DFT results

Crystal, Symmetry, System, observed, Functional, Remark, E_surf [J/m^2]
CuAlSTe, Cc, "(010) surface, 7.9 Å film", -, PBEsol, -, 0.46
(101̄0)-oriented Cs₂BiF₆ surface, "P3̄m1, no. 164", t_film = 22.4 Å, -, r2SCAN, -, 0.17
Ga3Al2As5, I-4m2, "(100) surface, 4.0 Å film", -, PET-MAD-S 1.6 (machine-learned potential), -, 0.61
(112̄0)-oriented IrCo₃Ni₂ surface, "P3m1, no. 156", t_film = 3.8 Å, -, HSE06, doubtful: it includes the strain energy of another functional's geometry, 1.95
SrMg3Cu, P21/m, "(001) surface, 13.7 Å film", -, MACE-MPA-0 (machine-learned potential), -, 0.54
(100)-oriented V₃W₂Mo₃ surface, "Immm, no. 71", t_film = 4.6 Å, -, HSE06, doubtful: it includes the strain energy of another functional's geometry, 3.74
(010)-oriented InGaNAs surface, "Cm, no. 8", t_film = 3.7 Å, -, r2SCAN+rVV10, doubtful: it includes the strain energy of another functional's geometry, 0.39
(100)-oriented VW surface, "Cmmm, no. 65", t_film = 4.6 Å, -, SevenNet-0 (machine-learned potential), -, 4.50
Ir8Rh, I4/mmm, "(100) surface, 16.2 Å film", -, optB88-vdW, doubtful: it includes the strain energy of another functional's geometry, 3.55
(101)-oriented Hf₂Co₂Au surface, "P4/mbm, no. 127", t_film = 10.2 Å, -, r2SCAN+rVV10, doubtful: it includes the strain energy of another functional's geometry, 2.39
(100)-oriented La₃PAs₂ surface, "Immm, no. 71", t_film = 8.6 Å, -, r2SCAN, -, 1.19
Ba2Ir2BGe2, C2/m, "(010) surface, 6.4 Å film", -, HSE06, doubtful: it includes the strain energy of another functional's geometry, 1.08
hcp Sn, P63/mmc, "(0001) surface, 16.0 Å film", "Sn (I41/amd): mean surface energy = 0.685 J/m² (solid-vapour, at the melting point)", HSE06, doubtful: it includes the strain energy of another functional's geometry, 0.44
(112̄0)-oriented LiLuSTe surface, "P3m1, no. 156", t_film = 10.2 Å, -, HISS+SOC, doubtful: it includes the strain energy of another functional's geometry, 0.61
(100)-oriented Sr₂Au₂Sb surface, "Immm, no. 71", t_film = 11.4 Å, -, PET-OMat-S (machine-learned potential), -, 0.55
Sr5Zn2, C2/c, "(001) surface, 8.1 Å film", -, PET-OMat-S (machine-learned potential), -, 0.35